Simulation summary

Within r2SCAN+rVV10, polar orthorhombic (Pca21) ZrO2 with Er on 18.8% of the cation sites and compensating vacancies on 4.69% of the O sites (stress-free, one quasi-random Zr26Er6O61 cell) (remark: the polar phase is strongly distorted; a more distorted form of the stress-free polar phase is lower) is found to have a Bader charge of Er (average) of 2.20 e, a Bader charge of Zr (average) of 2.68 e and a Bader charge of O (average) of -1.36 e.